* TaNb2C3 (Immm): r2SCAN density of states within about 0.2 eV of the Fermi level 0.322 states/eV per atom
* TiH2, (101) film, about 8 Å thick, with O for the outermost H: PBEsol (remark: doubtful) density of states within about 0.2 eV of the Fermi level 0.334 states/eV per atom
* NbW2CN2 (P-6m2), (11-20) surface, 5.8 Å film: LDA density of states within about 0.2 eV of the Fermi level 0.492 states/eV per atom
* La-Ni-In compound La2Ni2In (P4/mbm), (100) surface, 7.5 Å film: PBEsol density of states within about 0.2 eV of the Fermi level 0.730 states/eV per atom
* VO2 (vanadium oxide), (001)-oriented film, about 7 Å thick, with Nb for the outermost V: LDA density of states within about 0.2 eV of the Fermi level 0.498 states/eV per atom, spin polarisation near the Fermi level 87.78 %, largest spin moment on one atom 1.076 μB
* Pd-Au-Sn compound PdAuSn8 (C222), (100) surface, 6.6 Å film: PBE density of states within about 0.2 eV of the Fermi level 0.389 states/eV per atom
* Ag (R-3m), (10-11) surface, 12.3 Å film: r2SCAN density of states within about 0.2 eV of the Fermi level 0.272 states/eV per atom
* Ru-Ni compound RuNi (R-3m): PBE density of states within about 0.2 eV of the Fermi level 1.296 states/eV per atom, mean Fermi velocity 3.696 10⁵ m/s
* Si2CGe (11-20) (R3m), 6.7 Å film: PBEsol density of states within about 0.2 eV of the Fermi level 0.334 states/eV per atom
* ordered CuTe0.5Se0.5 (11-20) (P-6m2), 4.1 Å film: PBEsol density of states within about 0.2 eV of the Fermi level 1.001 states/eV per atom
* Ni3S2 (nickel sulfide), (10-11)-oriented film, about 12 Å thick, with Ga for the outermost Ni: r2SCAN+rVV10 density of states within about 0.2 eV of the Fermi level 0.451 states/eV per atom
* anti-CdI2-type Ti2O (P-3m1), (11-20) surface, 5.9 Å film: PBE density of states within about 0.2 eV of the Fermi level 1.003 states/eV per atom
* Co-Cu compound CoCu2 (I4/mmm): RPBE density of states within about 0.2 eV of the Fermi level 0.780 states/eV per atom, mean Fermi velocity 3.649 10⁵ m/s, spin polarisation near the Fermi level -60.95 %, largest spin moment on one atom 1.610 μB
* Ti-Co compound TiCo3, (111)-oriented film, about 8 Å thick, with Rh for the outermost Co: PBEsol density of states within about 0.2 eV of the Fermi level 1.224 states/eV per atom, spin polarisation near the Fermi level -4.85 %, largest spin moment on one atom 0.466 μB
* Fe3C (iron carbide), (100)-oriented film, about 8 Å thick, with Co for the outermost Fe: r2SCAN density of states within about 0.2 eV of the Fermi level 0.586 states/eV per atom, spin polarisation near the Fermi level -53.32 %, largest spin moment on one atom 2.952 μB
* Al, (111)-oriented film, about 12 Å thick, with Sn for the outermost Al: PBE+D3 (remark: doubtful: the k-mesh, or the interpolation on it, may be too coarse) density of states within about 0.2 eV of the Fermi level 0.430 states/eV per atom